Computed values

IrO3 in R-3c, No. 167; MS-PBEl (remark: doubtful: it includes the strain energy of another functional's geometry); formation enthalpy -0.3 eV per atom